Computed values

HfTiC (space group P3m1, #156)
functional: DFT-r2SCAN
reflectance (450 nm): 39 %
reflectance (550 nm): 32 %
reflectance (633 nm): 44 %
reflectance (650 nm): 46 %